Calculated properties

Crystal  Space group  Case  Method  Remark  Result
InAl3As4  P-43m  interstitial carbon atom, ordered alloy  DD-RSH-CAM  a lower state may be missing; this method missed its lab check  (+1/0) donor level above the valence band 0.96 eV; (+1/0) donor level below the conduction band 1.30 eV; (0/-1) acceptor level above the valence band 1.45 eV; (0/-1) acceptor level below the conduction band 0.80 eV
Ge4Se3S  P-1  Re on Ge's site, an ordered alloy, on the 2i site with 1 S + 2 Se neighbours at a mean 2.53 Å  G0W0 from r²SCAN + r²SCAN+rVV10 relaxation energies  spin-orbit coupling matters here, and is left out; less sure for a partly filled d or f shell; not converged with the cell's size; not checked against measurements  (0/-1) acceptor level above the valence band 0.61 eV
MgZn3Se4  P-43m  fluorine replacing selenium, ordered alloy  r²SCAN with HSE06 band edges  the host's gap may be too narrow; this method missed its lab check  (+1/-1) transition level above the valence band 2.21 eV; (+1/-1) transition level below the conduction band 0.43 eV
cubic GaAs  -  silicon replacing arsenic paired with silicon replacing arsenic, lowest-energy structure taken separately for each charge  DD-r²SCAN  the pair may not be bound  (-1/-2) double acceptor level above the valence band 0.37 eV; ∂(ε(-1/-2) − E_VBM)/∂P 7 meV/GPa; pressure coefficient of the depth of the (-1/-2) charge transition level below the conduction band edge 107 meV/GPa
ScAl7N8  Cm  iridium replacing scandium, ordered alloy  DD-RSH-CAM  spin-orbit coupling matters here, and is left out; less sure for a partly filled d or f shell; a charge may not be stable; the carriers may be the host's own  (+3/+2) triple donor level above the valence band 0.18 eV; (+3/+2) triple donor level below the conduction band 5.82 eV
zinc-blende SiGe  F-43m  P on Si's site next to a vacancy of Si, an ordered alloy, net spin 1 μB at charge 0 and 2 μB at charge -1  HISS  the spin is unsure; the same atoms are lower as another defect; this method missed its lab check  (0/-1) acceptor level above the valence band 0.72 eV; (0/-1) acceptor level below the conduction band 0.63 eV
diamond cubic Si  Fd-3m  substitutional germanium dopant paired with an interstitial copper atom, net magnetization 0 μB (q = +1), 1 μB (q = 0)  HISS  depends on the cell's size; this method missed its lab check  (+1/0) donor level above the valence band 1.34 eV; (+1/0) donor level below the conduction band 0.08 eV
tetragonal SnO  -  interstitial titanium atom  DD-RSH-CAM  an unsure finite-size correction; a lower state may be missing; less sure for a partly filled d or f shell; the host's gap may be too wide; this method missed its lab check  (+2/+1) double donor level above the valence band 0.39 eV
Al8SbAs7  F-43m  interstitial gold atom, ordered alloy  DD-RSH-CAM  a lower state may be missing; spin-orbit coupling matters here, and is left out; less sure for a partly filled d or f shell; this method missed its lab check  (+1/-1) transition level above the valence band 1.39 eV; (+1/-1) transition level below the conduction band 0.40 eV
Pt_P in single-layer phosphorene without substrate  -  -  DFT-HSE06  the same atoms are lower as another defect; such values missed their lab check  (+1/0) donor level above the valence band -0.04 eV; (+1/0) donor level below the conduction band 1.64 eV; CTL (+1/0) w.r.t. vacuum -5.50 eV; (0/-1) acceptor level above the valence band 0.87 eV; (0/-1) acceptor level below the conduction band 0.72 eV; CTL (0/-1) w.r.t. vacuum -4.59 eV
an extra Co atom in hydrogenated amorphous carbon (a-C:H) with 36% H  -  mean over cells' lowest sites  HSE06 on r²SCAN geometries  not checked against measurements; the glass is a bond-switching model; charge or spin leaves the guest in some cells  (+1/0) donor level above the valence band 1.04 eV
α-quartz SiO2  P3221  aluminum replacing silicon paired with nitrogen replacing oxygen, lowest-energy structure taken separately for each charge  DD-r²SCAN  the pair may not be bound; not checked against measurements  (0/-1) acceptor level above the valence band 4.93 eV; ∂(ε(0/-1) − E_VBM)/∂P -14 meV/GPa; pressure coefficient of the depth of the (0/-1) charge transition level below the conduction band edge 143 meV/GPa
Al4Sb3As  P-43m  manganese replacing aluminum, ordered alloy  r²SCAN+rVV10 with HSE06 band edges  not converged with the cell's size; spin-orbit coupling matters here, and is left out; less sure for a partly filled d or f shell; this method missed its lab check  (0/-1) acceptor level above the valence band 0.37 eV; (0/-1) acceptor level below the conduction band 1.05 eV
an extra Pd atom in amorphous HfO2  -  mean over cells' lowest sites  HSE06 on r²SCAN geometries  not checked against measurements; a learned potential made the glass; an electronic state is unsure  (0/-1) acceptor level above the valence band 4.66 eV
C  Fd-3m  Co on C's site, net spin 2 μB at charge -1 and 3 μB at charge -2  DFT-HSE06  -  (-1/-2) double acceptor level above the valence band 4.51 eV; (-1/-2) double acceptor level below the conduction band 0.79 eV
MgAl2O4 spinel  -  interstitial phosphorus atom  G0W0 from r²SCAN + r²SCAN relaxation energies  a lower state may be missing; the guest may have taken a host atom's site; an unsure finite-size correction; the host's gap may be too narrow; not converged with the cell's size; not checked against measurements  (+5/+3) transition level above the valence band 3.46 eV